Simulation summary

| Crystal | Case | Functional | Remark | Result |
|---|---|---|---|---|
| amorphous SiO2 with 4.1×10¹⁴ OH/cm² | imidazole adsorbed, 1.45 nm² supercell | transition-state theory on HSE06-D3(BJ)//r2SCAN+rVV10 | not checked against measurements; one patch of a glass that a learned potential made; the slab has a lower form | Arrhenius activation energy of molecular desorption at 250 °C 1.28 eV; base-10 logarithm of the rate constant for desorption of the intact molecule in s⁻¹ at 150 °C 1.7; base-10 logarithm of the rate constant for desorption of the intact molecule in s⁻¹ at 250 °C 4.7; base-10 logarithm of the rate constant for desorption of the intact molecule in s⁻¹ at 350 °C 6.6; base-10 logarithm of the rate constant for desorption of the intact molecule in s⁻¹ at 450 °C 8.0 |
| bare Mo(110) | (ethylcyclopentadienyl)(pyrrolyl)ruthenium adsorbed, 1.12 nm² cell | transition-state theory on optB88-vdW//r2SCAN+rVV10 | not checked against measurements; the adsorbed molecule has a nearly broken bond | Arrhenius activation energy of molecular desorption at 250 °C 4.21 eV; base-10 logarithm of the rate constant for desorption of the intact molecule in s⁻¹ at 150 °C -32.1; base-10 logarithm of the rate constant for desorption of the intact molecule in s⁻¹ at 250 °C -22.5; base-10 logarithm of the rate constant for desorption of the intact molecule in s⁻¹ at 350 °C -16.0; base-10 logarithm of the rate constant for desorption of the intact molecule in s⁻¹ at 450 °C -11.3 |
| amorphous Al2O3 with 7.2×10¹⁴ OH/cm² | HfCl4 adsorbed on a full inhibitor layer of bis(dimethylamino)dimethylsilane (bound by SiMe2(NMe2)2 + H* → SiC4H12N* + C2H7N; 1.8 per nm²), 1.11 nm² supercell | transition-state theory on rev-vdW-DF2//r2SCAN+rVV10 | not checked against measurements; one patch of a glass that a learned potential made; the slab has a lower form; with estimated vibrations | Arrhenius activation energy of molecular desorption at 250 °C 0.92 eV; base-10 logarithm of the rate constant for desorption of the intact molecule in s⁻¹ at 150 °C 7.8; base-10 logarithm of the rate constant for desorption of the intact molecule in s⁻¹ at 250 °C 9.9; base-10 logarithm of the rate constant for desorption of the intact molecule in s⁻¹ at 350 °C 11.3 |
| clean ruthenium (0001) surface | (ethylcyclopentadienyl)(pyrrolyl)ruthenium adsorbed on a full inhibitor layer of acetylacetone (enol) (bound by Hacac → C5H7O2* + ½ H2; 2.5 per nm²), less one molecule per cell,, 1.57 nm² supercell | transition-state theory on rev-vdW-DF2//r2SCAN+rVV10 | not checked against measurements; with estimated vibrations | Arrhenius activation energy of molecular desorption at 250 °C 1.17 eV; base-10 logarithm of the rate constant for desorption of the intact molecule in s⁻¹ at 150 °C 4.2; base-10 logarithm of the rate constant for desorption of the intact molecule in s⁻¹ at 250 °C 6.9; base-10 logarithm of the rate constant for desorption of the intact molecule in s⁻¹ at 350 °C 8.7 |